Calculated properties

Q: What does DFT-HSE06 give for Al2B3N4Sb in Imm2 (remark: doubtful: it includes the strain energy of another functional's geometry)?
A: The enthalpy of formation is -0.37 eV per atom.

Task: estimate the vdW-DF3-opt2 result for ordered PtSi1.5Ge0.5 in Pm.
Answer: enthalpy of formation -0.40 eV per atom

Q: What does SevenNet-l3i5 (machine-learned potential) give for Al6TeSe5 in C2/m?
A: The enthalpy of formation is -0.34 eV per atom.

Task: estimate the DFT-PBEsol result for Li2Cu2SeTe in P-6m2.
Answer: enthalpy of formation -0.51 eV per atom

Q: What does r²SCAN+D3(BJ) give for Au2ZnSiTe4 in I-4 (remark: doubtful: it includes the strain energy of another functional's geometry)?
A: The enthalpy of formation is -0.14 eV per atom.

Q: What does DFT-PBEsol give for Ta2NbVN4 in Pmm2?
A: The enthalpy of formation is -1.30 eV per atom.

Task: estimate the SOGGA11 result for Ga2InB2P5 in Cm.
Answer: enthalpy of formation -0.17 eV per atom

Q: What does DFT-PBEsol give for LiPbBi in P4/nmm?
A: The enthalpy of formation is -0.25 eV per atom.

Q: What does MS-B86bl give for HfMo2N2 in Immm?
A: The enthalpy of formation is -0.53 eV per atom.

Task: estimate the BEEF-vdW result for AgIn2Sb in Cm.
Answer: enthalpy of formation 0.09 eV per atom

Task: estimate the MACE-MPA-0 (machine-learned potential) result for ZrPt6Al in P4/mmm.
Answer: enthalpy of formation -0.88 eV per atom

Q: What does DFT-r2SCAN give for CdGePAs in R3m?
A: The enthalpy of formation is -0.06 eV per atom.